Computed values

compound; symmetry; case; functional; remark; result
amorphous mixed oxide of indium, gallium and zinc in the atomic proportions 1:1:2; -; O atom (neighbours Ga at 1.86 Å (which has 4 O), Zn at 1.94 Å (4 O), Zn at 2.01 Å (4 O), In at 2.32 Å (6 O)), melt-quench model no. 7, without defects; HSE06 ΔSCF on r²SCAN geometries; "not checked against measurements; a learned potential made the glass"; O 1s core-level shift (CLS) from the mean O binding energy in the pristine film 0.38 eV
Al2SbAs; P-4m2; Mo(Al), alloy with ordered site occupancies; DD-RSH-CAM; -; "zero-phonon transition energy for electron capture by the q = +1 defect 0.95 eV; relaxation energy for electron capture in charge state +1 0.25 eV; mean phonon energy of the q → q − 1 electron-capture transition with q = +1 24 meV; Huang–Rhys factor S (lower bound, electron capture, q = +1) 10.5; classical activation energy for non-radiative electron capture by a centre of charge +1 0.50 eV; free-to-bound emission peak (radiative electron capture, initial q = +1) 0.70 eV"
fluorinated monoclinic HfO2(-111), with 18.3 F per nm²; -; "ligand transfer F* + Al(CH3)3 → CH3* + AlF(CH3)2, which hands CH3 to a top Hf atom (originally bonded to 5 F and 3 O; already with 1 CH3 in place of as many F), 1.31 nm² cell"; HSE06-D3(BJ)//r²SCAN+rVV10; "not checked against measurements; a surface atom is also pulled from its site; the product has a lower form; the starting surface has a lower form; the surface is metastable, as it has a lower form"; "energy of the separated products relative to the separated reactants 0.75 eV; desorption energy of the product molecule 2.47 eV"
α-cristobalite SiO2(101) with 4.9 single silanols per nm²; -; band of the bend of OH bonded to Hf and Si (one mode per cell) at the reacting site before the step O-HfCl3* + H2Se → O-HfCl2(SeH)* + HCl (earlier: HfCl4 binds at O-H and loses Cl as HCl), 1.6 nm² cell; r²SCAN+rVV10; not checked against measurements; I_IR per cell (E ⊥ surface) 110 km/mol